Calculated properties

Q: What does r²SCAN give for the random-alloy phase of Cu₂Cd₀.₁₂₅Zn₀.₈₇₅GeS₄ in Pmn2₁?
A: The enthalpy of mixing is 1.6 meV per atom, the mixing enthalpy interaction parameter is 0.118 eV per shared site, the crystallographic density Dx is 4.43 g cm⁻³ and the volume in excess of the Vegard's law prediction is 0.0 %.

Task: estimate the r2SCAN+U result for the random-alloy phase of Fe₀.₅Ni₀.₅MoO₄ in P2/c (remark: The cell didn't keep the structure that is given, since the atoms of one kind of site moved 0.09 Å together, so its values are those of a distorted form).
Answer: enthalpy of mixing 0.1 meV per atom, mixing enthalpy interaction parameter 0.001 eV per shared site, net spin magnetization 0.00 μB per atom, crystallographic density Dx 5.52 g cm⁻³ and volume in excess of the Vegard's law prediction 0.1 %

Task: estimate the r²SCAN result for the random-alloy phase of Bi₀.₃₇₅Sc₀.₆₂₅VO₄ in I4₁/amd.
Answer: enthalpy of mixing 20.2 meV per atom, mixing enthalpy interaction parameter 0.518 eV per shared site, crystallographic density Dx 4.83 g cm⁻³ and volume in excess of the Vegard's law prediction 0.2 %

Task: estimate the r²SCAN result for a random alloy of CuAl0.375In0.625Se2 in I-42d.
Answer: enthalpy of mixing 5.9 meV per atom, mixing enthalpy interaction parameter 0.101 eV per shared site, crystallographic density Dx 5.38 g cm⁻³ and volume in excess of the Vegard's law prediction 0.0 %

Q: What does r2SCAN+rVV10 give for the random-alloy phase of CuAlTeSe in I4̄2d?
A: The enthalpy of mixing is 20.6 meV per atom, the mixing enthalpy interaction parameter is 0.165 eV per shared site, the crystallographic density Dx is 5.12 g cm⁻³ and the volume in excess of the Vegard's law prediction is 0.0 %.

Q: What does r²SCAN give for the random-alloy phase of SrCaSiO₄ in P2₁/c?
A: The enthalpy of mixing is 12.0 meV per atom, the mixing enthalpy interaction parameter is 0.168 eV per shared site, the crystallographic density Dx is 3.96 g cm⁻³ and the volume in excess of the Vegard's law prediction is 0.4 %.

Task: estimate the r²SCAN result for the random-alloy phase of CuGa₀.₃₇₅In₀.₆₂₅Se₂ in I4̄2d.
Answer: enthalpy of mixing 4.7 meV per atom, mixing enthalpy interaction parameter 0.081 eV per shared site, crystallographic density Dx 5.64 g cm⁻³ and volume in excess of the Vegard's law prediction 0.0 %

Task: estimate the r2SCAN+rVV10 result for a random alloy of Mo0.641W0.359S2 in R3m.
Answer: enthalpy of mixing -1.5 meV per atom, mixing enthalpy interaction parameter -0.020 eV per shared site, crystallographic density Dx 5.87 g cm⁻³ and volume in excess of the Vegard's law prediction 0.0 %

Q: What does r²SCAN give for the random-alloy phase of Y₅Ge₁.₅Si₁.₅ in P6₃/mcm?
A: The enthalpy of mixing is -0.3 meV per atom, the mixing enthalpy interaction parameter is -0.003 eV per shared site, the crystallographic density Dx is 4.95 g cm⁻³ and the volume in excess of the Vegard's law prediction is 0.0 %.